Crystal  Space group  Method  Average ħω_LO [meV]
Ba2HfSeS3  Immm  r2SCAN+rVV10 and r2SCAN  27
PbCl2-type thorium disulfide  -  r²SCAN  33
hexagonal Li3Sb  P63/mmc  r²SCAN  36
ordered Mg0.75Hg0.25S  P-43m, cubic  r²SCAN  35